First-principles data

* LiNbO3-type magnesium metastannate, N substituting for O, in the growth that favours it most: r2SCAN with HSE06 band edges charge-state +2 formation energy (E_F at the VB maximum) 0.37 eV
* IrNi3Co6 (P2_1/m, monoclinic): r2SCAN V_zz at the Ir nucleus 2.32 ×10²¹ V/m², asymmetry parameter of the electric field gradient at Ir 0.14, modulus of the iridium nuclear quadrupole coupling e²Qq/h 45.8 MHz, highest NQR transition frequency for Ir 23.0 MHz
* Ir4RuCo3 (P4/mmm, tetragonal): r2SCAN V_zz at the Ru nucleus -1.41 ×10²¹ V/m², modulus of the ruthenium nuclear quadrupole coupling e²Qq/h 15.7 MHz, highest NQR transition frequency for Ru 4.70 MHz
* ordered Mg0.5Zn0.5Ir (C2/m, monoclinic): r2SCAN modulus of the iridium nuclear quadrupole coupling e²Qq/h 109 MHz, highest NQR transition frequency for Ir 54.6 MHz
* TiLiF5 (C2/c, monoclinic), interstitial H atom: DD-RSH-CAM (+1/0) thermodynamic transition level below the conduction band edge 2.67 eV, (0/-1) thermodynamic transition level below the conduction band edge 0.88 eV
* VSr3Si2O8 (P-3m1, trigonal): r2SCAN with spin–orbit coupling V orbital moment for magnetization along [0.50 1 0.01] -0.025 μ_B
* ScCeK2S4 (P2/m, monoclinic): r2SCAN+rVV10 K 3p electron count per atom (filled states) 6.0, occupied K 3p band centre relative to the VBM -14.82 eV, Ce 5d electron count per atom (filled states) 1.8, Ce 4f electron count per atom (filled states) 1.2, occupied Ce 4f band centre relative to the VBM -0.39 eV, Sc 3d electron count per atom (filled states) 1.5
* La2SiO4(CO3) (P-1): GW (G0W0 from r2SCAN) computed min. direct gap 7.41 eV, computed E_g (with SOC) 7.36 eV, computed smallest same-k valence-to-conduction gap with SOC 7.41 eV
* Sn2PtRh2 (Cmc2_1, orthorhombic): r2SCAN V_zz at the Pt nucleus -11.6 ×10²¹ V/m², asymmetry parameter of the electric field gradient at Pt 0.39
* AuRh3La2Ge4 (P-4m2, tetragonal): r2SCAN modulus of the gold nuclear quadrupole coupling e²Qq/h 79.1 MHz, highest NQR transition frequency for Au 39.6 MHz
* InIrCa3 (Fmmm, orthorhombic): r2SCAN V_zz at the Ir nucleus -26.2 ×10²¹ V/m², asymmetry parameter of the electric field gradient at Ir 0.64, modulus of the iridium nuclear quadrupole coupling e²Qq/h 517 MHz, highest NQR transition frequency for Ir 276 MHz
* Ba4B2ON4 (Cmce, orthorhombic), K substituting for Ba, site 8f at 0 0.19 0.31, in the growth that favours it most: r2SCAN with HSE06 band edges (remark: further charges may be stable) formation energy with the Fermi level at midgap 0.78 eV